Computed values

| Formula | System | Functional | Remark | EA [eV] |
|---|---|---|---|---|
| SnSSe | 2D sheet, -0.8% biaxial strain in its plane | r2SCAN+rVV10 | doubtful | 5.29 |